We ran DFT-PBEsol on the (111) surface of Fe [Fm-3m] (21.6 Å film) (remark: doubtful) and found that its mean distance to the nearest neighbour is 2.381 Å, its distance between the film's outermost nuclei is 19.52 Å and its shortest distance between two atoms is 2.338 Å.
When the (100) surface of PbGeSSe [Pmn2<sub>1</sub>] (6.1 Å film) is calculated with DFT-PBEsol, the mean distance to the nearest neighbour is 2.540 Å, the distance between the film's outermost nuclei is 3.993 Å and the shortest distance between two atoms is 2.227 Å.
We ran DFT-PBE on the (11-20) surface of Li<sub>4</sub>Mg<sub>2</sub>AuGa [R3m] (6.9 Å film) and found that its mean distance to the nearest neighbour is 2.745 Å, its distance between the film's outermost nuclei is 4.903 Å and its shortest distance between two atoms is 2.624 Å.
When the (001) surface of B20 manganese monosilicide [P2<sub>1</sub>3] (6.8 Å film) is calculated with DFT-PBE, the mean distance to the nearest neighbour is 2.349 Å, the distance between the film's outermost nuclei is 5.346 Å and the shortest distance between two atoms is 2.327 Å.
We ran DFT-PBEsol on the (100) surface of alpha-cristobalite GeO2 [P41212] (7.5 Å film) and found that its mean distance to the nearest neighbour is 1.750 Å, its distance between the film's outermost nuclei is 4.896 Å and its shortest distance between two atoms is 1.740 Å.
We ran DFT-PBE on the (010) surface of Mg<sub>3</sub>Zn<sub>3</sub>SSe<sub>5</sub> [Cm] (12.3 Å film) and found that its mean distance to the nearest neighbour is 2.453 Å, its distance between the film's outermost nuclei is 10.82 Å and its shortest distance between two atoms is 2.340 Å.
We ran DFT-PBEsol on the (100) surface of Ru<sub>5</sub>Rh [C2/m] (6.5 Å film) and found that its mean distance to the nearest neighbour is 2.604 Å, its distance between the film's outermost nuclei is 4.244 Å and its shortest distance between two atoms is 2.599 Å.
We ran DFT-PBEsol on the (110) surface of half-Heusler HfPtGe (6.5 Å film) and found that its mean distance to the nearest neighbour is 2.581 Å, its distance between the film's outermost nuclei is 4.442 Å and its shortest distance between two atoms is 2.528 Å.
We ran DFT-PBEsol on the (100) surface of rutile chromium dioxide (4.4 Å film) and found that its mean distance to the nearest neighbour is 1.780 Å, its distance between the film's outermost nuclei is 3.866 Å and its shortest distance between two atoms is 1.775 Å.
When the (100) surface of Ca<sub>3</sub>Au [Pnma] (11.7 Å film) is calculated with DFT-PBEsol, the mean distance to the nearest neighbour is 2.982 Å, the distance between the film's outermost nuclei is 10.41 Å and the shortest distance between two atoms is 2.938 Å.
We ran DFT-PBEsol on the (100) surface of Ti<sub>2</sub>BC [P2<sub>1</sub>/m] (13.1 Å film) and found that its mean distance to the nearest neighbour is 2.002 Å, its distance between the film's outermost nuclei is 11.72 Å and its shortest distance between two atoms is 1.770 Å.
When the (110) surface of Heusler Ni<sub>2</sub>MnSn (6.4 Å film) is calculated with DFT-PBE, the mean distance to the nearest neighbour is 2.554 Å, the distance between the film's outermost nuclei is 4.694 Å and the shortest distance between two atoms is 2.489 Å.
When a 2D slab of LaZrBr<sub>2</sub> [R3m] (2 layers) is calculated with PBE+D3(BJ), the mean distance to the nearest neighbour is 2.915 Å, the height between the outermost atoms is 16.51 Å and the mean spacing of the layers is 9.808 Å.
We ran DFT-PBEsol on a 2D slab of InGa<sub>5</sub>S<sub>6</sub> (remark: doubtful) and found that its mean distance to the nearest neighbour is 2.342 Å.
We ran DFT-PBEsol on the (010) surface of Rb2Pd3Se4 [Fddd] (5.5 Å film) and found that its mean distance to the nearest neighbour is 2.618 Å, its distance between the film's outermost nuclei is 3.843 Å and its shortest distance between two atoms is 2.365 Å.
We ran DFT (LDA) on the (110) surface of rock-salt scandium antimonide [Fm-3m] (10.2 Å film) and found that its mean distance to the nearest neighbour is 2.830 Å, its distance between the film's outermost nuclei is 8.543 Å and its shortest distance between two atoms is 2.762 Å.
We ran DFT-PBEsol on the (110) surface of NiAg<sub>3</sub> [P4/mmm] (4.0 Å film) and found that its mean distance to the nearest neighbour is 2.574 Å, its distance between the film's outermost nuclei is 2.119 Å and its shortest distance between two atoms is 2.452 Å.
We ran PBE+D3(BJ) on a sheet of ScSb3SeTe5 [Cm] (2 layers) and found that its mean distance to the nearest neighbour is 2.864 Å, its height between the outermost atoms is 17.52 Å and its mean spacing of the layers is 10.02 Å.
When the (10-10) surface of TaMoN<sub>2</sub> [P-3m1] (9.9 Å film) is calculated with DFT (LDA), the mean distance to the nearest neighbour is 2.117 Å, the distance between the film's outermost nuclei is 8.647 Å and the shortest distance between two atoms is 2.075 Å.
We ran DFT-PBEsol on the (001) surface of Ru<sub>2</sub>GaBi [P2<sub>1</sub>] (5.1 Å film) and found that its mean distance to the nearest neighbour is 2.539 Å, its distance between the film's outermost nuclei is 4.014 Å and its shortest distance between two atoms is 2.462 Å.
We ran PBE+D3(BJ) on a 2D slab of NiSePS<sub>2</sub> [C2] (1 layer) and found that its mean distance to the nearest neighbour is 2.157 Å, its height between the outermost atoms is 3.294 Å, its lattice constant a is 5.853 Å and its lattice constant b is 10.22 Å.
When the (11-20) surface of Si<sub>2</sub>CGe [R3m] (5.3 Å film) is calculated with DFT-PBE, the mean distance to the nearest neighbour is 2.010 Å, the distance between the film's outermost nuclei is 4.564 Å and the shortest distance between two atoms is 1.806 Å.
We ran DFT-PBEsol on the (001) surface of Co<sub>2</sub>GeSi [P2<sub>1</sub>] (4.5 Å film) and found that its mean distance to the nearest neighbour is 2.269 Å, its distance between the film's outermost nuclei is 3.688 Å and its shortest distance between two atoms is 2.203 Å.
We ran DFT-PBEsol on the (11-20) surface of Li2CdSnGe2 [R3m] (6.7 Å film) and found that its mean distance to the nearest neighbour is 2.690 Å, its distance between the film's outermost nuclei is 4.990 Å and its shortest distance between two atoms is 2.615 Å.
We ran DFT-PBEsol on the (010) surface of GaAl<sub>3</sub>S<sub>6</sub> [Cm] (7.2 Å film) and found that its mean distance to the nearest neighbour is 2.233 Å, its distance between the film's outermost nuclei is 6.002 Å and its shortest distance between two atoms is 2.186 Å.
When the (100) surface of SrAgSeF [P4/nmm] (4.2 Å film) is calculated with DFT-PBE, the mean distance to the nearest neighbour is 2.527 Å, the distance between the film's outermost nuclei is 3.154 Å and the shortest distance between two atoms is 2.397 Å.
We ran DFT-PBEsol on the (100) surface of HfZrSe<sub>4</sub> [I-4m2] (5.3 Å film) and found that its mean distance to the nearest neighbour is 2.528 Å, its distance between the film's outermost nuclei is 3.376 Å and its shortest distance between two atoms is 2.471 Å.
We ran DFT-PBE on the (10-10) surface of Ir<sub>3</sub>CuCo<sub>2</sub>Al<sub>6</sub> [P-3m1] (10.9 Å film) and found that its mean distance to the nearest neighbour is 2.494 Å, its distance between the film's outermost nuclei is 10.11 Å and its shortest distance between two atoms is 2.378 Å.
We ran DFT-PBE on the (10-10) surface of WZ indium phosphide (3.6 Å film) and found that its mean distance to the nearest neighbour is 2.516 Å, its distance between the film's outermost nuclei is 1.842 Å and its shortest distance between two atoms is 2.516 Å.
We ran DFT-PBEsol on the (10-10) surface of NiAs-type IrSn (3.5 Å film) and found that its mean distance to the nearest neighbour is 2.587 Å, its distance between the film's outermost nuclei is 1.754 Å and its shortest distance between two atoms is 2.587 Å.
We ran DFT-PBEsol on the (11-20) surface of BeZnS2 [R3m] (5.4 Å film) and found that its mean distance to the nearest neighbour is 2.098 Å, its distance between the film's outermost nuclei is 4.035 Å and its shortest distance between two atoms is 2.020 Å.
When the (100) surface of AgCuAu2Sn2 [Immm] (4.0 Å film) is calculated with DFT-PBE, the mean distance to the nearest neighbour is 2.717 Å, the distance between the film's outermost nuclei is 3.531 Å and the shortest distance between two atoms is 2.672 Å.